Simulation summary

crystal & space group & functional & directional harmonic mean hole mass ⟨1/mh*⟩⁻¹ [m_0] & excess enthalpy over a mechanical mixture of I-4 Ag₂LiAsSe₄ and I-4 Ag₂LiAsTe₄ [meV per atom] \\
\hline
monoclinic LiAg₂AsTe₂Se₂ & C2 & HSE06 & 0.338 & 8.409 \\